{"compound": "inverse perovskite SrLiH3", "space_group": "No. 221", "method": "HSE06", "computed Eg [eV]": 2.78}
{"compound": "CaRbSb (001)", "space_group": "No. 129", "method": "r2SCAN+rVV10", "γ_surf [J/m^2]": 0.22}